{"formula": "Mg solute at the Σ3 (111)[1-10] STGB in fcc Rh", "case": "areal solute density 1/0.75 nm⁻²", "xc": "PBEsol", "remark": "the same calculation in r2SCAN missed its lab check", "segregation energy from a substitutional site in bulk Rh (negative if bound) (most stable site) [eV]": -0.09}